DFT results

r²SCAN's harmonic phonons gives beryllium telluride (#216) a zero-point renormalization of the band gap at fixed lattice parameters (r2SCAN phonons) of -101 meV and a band gap renormalization at 300 K (fixed lattice, r2SCAN phonons) of -154 meV.
r²SCAN's harmonic phonons gives ZnInGaSe4 (#82) a zero-point renormalization of the band gap at fixed lattice parameters (r2SCAN phonons) of -68 meV and a band gap renormalization at 300 K (fixed lattice, r2SCAN phonons) of -180 meV.